Sn<sub>3</sub>CuPd<sub>2</sub> in R-3c, #167 was studied in MS2 (remark: doubtful: it includes the strain energy of another functional's geometry), where its E<sub>f</sub> equals -0.42 eV atom⁻¹. Within GGA-PBEsol, FeRu<sub>4</sub>In<sub>5</sub> in P4/mmm, #123 (at 5 GPa) is found to have an electronic density of states near the Fermi level (within about 0.2 eV) of 1.098 states/eV per atom, a spin polarization near the Fermi level of -27.01 % and a maximum spin magnetic moment on a single atom of 2.046 μB. Within evGW0@r2SCAN, TlVF8 in Amm2 (-1% uniaxial strain along [001]) is found to have a theoretical energy band gap of 4.62 eV. Al<sub>3</sub>MoRu<sub>2</sub> in P4/mmm, #123 was studied in SevenNet-0 (machine-learned potential), where its elastic stiffness coefficient c<sub>44</sub> equals 68.00 GPa, its VRH Poisson's ratio equals 0.383, its longitudinal sound speed in the polycrystalline material equals 5.599 km/s, its polycrystalline shear wave velocity equals 2.435 km/s and its Θ<sub>D</sub> (elastic) equals 338.1 K. Hf<sub>2</sub>ZrSiO<sub>8</sub> in P-42m, #111 was studied in r²SCAN (remark: doubtful), where its hole effective mass (harmonic mean over directions) equals 2.920 m_e. AsCl<sub>3</sub> (arsenic(III) chloride) in R-3, #148 (at 1.5 GPa) was studied in HSE06+D3, where its theoretical minimum direct band gap equals 4.803 eV. Within MACE-MPA-0 (machine-learned potential), W<sub>3</sub>MoCu<sub>2</sub>Co<sub>10</sub> in P4/mmm, #123 (at 5 GPa) is found to have a volume of 11.6 Å³/atom. Within mBEEF, B2 indium monotelluride (at 3 GPa) is found to have an electronic density of states near the Fermi level (within about 0.2 eV) of 0.596 states/eV per atom and a Fermi velocity averaged over the Fermi surface of 8.225 10⁵ m/s.